Calculated properties

Q: What does optB88-vdW give for hexagonal MoTiN2 [P-6m2, no. 187]?
A: The formation energy from the elements is -1.32 eV/atom.